Computed values

crystal  space group  system  method  remark  ionization potential [eV]
ordered GaTe₀.₅S₀.₅  C2/m  nanosheet, 1-layer  r2SCAN+D3(BJ)  -  5.75
TmVO4  I41/amd  (100) surface, 3.5 Å film  PBEsol+SOC  -  6.48
AuGaS₂  R3̄m  (112̄0) slab, 3.6 Å thick film  DFT-HSE06  -  6.87
LaSe₂  P2₁/c  (001) slab, 4.2 Å thick film  DFT-r2SCAN  -  6.11
ordered Ga₀.₈Al₀.₂P₀.₆As₀.₄  R3m  (112̄0) slab, 3.9 Å thick film  DFT-r2SCAN  -  5.78
BaMnF₄  Cmc2₁  (010) slab, 7.5 Å thick film  LDA+U  not the ground state  5.31
YInSnBr₆  P312  (112̄0) slab, 3.7 Å thick film  DFT (LDA)  -  6.09
ZrTeHI  R3m  nanosheet, layer count 2  rVV10  doubtful  3.62
CaHgBr2  R-3m  (11-20) surface, 18.7 Å film  DFT-PBEsol  doubtful: the cells may differ in a second way, such as a distortion that only some of them made, so their differences needn't come from the stated change  4.35
RbMgIrCl₆  P312  (112̄0) slab, 6.3 Å thick film  TASK  -  6.60
ordered Mg₀.₅Zn₀.₅Se  Pmc2₁  (010) slab, 7.1 Å thick film  MS0  -  6.09
ZrTeS₄  P2/m  nanosheet, 1-layer  r2SCAN+rVV10  -  6.21
ZrO₂  -  (110)-oriented film, film thickness ~7 Å  DFT-PBEsol  -  5.90
ordered Ga₀.₂Al₀.₈N  I4̄  (100) slab, 13.9 Å thick film  TASK  -  5.70
Li₄BaBi₂  R3̄m  (101̄1) slab, 12.4 Å thick film  DFT (LDA)  -  3.33
Ag₂SnSTe₂  Cmc2₁  (100) slab, 13.2 Å thick film  DFT-PBEsol  -  4.85